LAK predicts that Ga2AlB2N5 [R3m] has a V/N of 9.2 Å3/atom.
hybrid DFT (HSE06) predicts that orthorhombic CaFeOS [Cmc21] has a direction-averaged hole mass mh (harmonic mean) of 1.882 m_0, a highest zone-center phonon frequency of the computed cell of 678.2 1/cm and a largest local spin magnetic moment μ_spin of 3.272 μB.
DFT (PBEsol) predicts that hexagonal Sc3CuAl3Si2 [P-62m] has a lowest optical phonon frequency at Γ (imaginary shown as negative) of 155.1 1/cm, a basal-plane resistivity due to electron-phonon scattering at 300 K of 25.67 μΩ cm, a c-axis electron-phonon resistivity at 300 K of 52.07 μΩ cm, a λ of 0.357 and an electronic mean free path ℓ at 300 K of 6.079 nm.
MS1 predicts that trigonal ScGeIO6 [P312] has a direction-averaged hole mass mh (harmonic mean) of 0.578 m_0.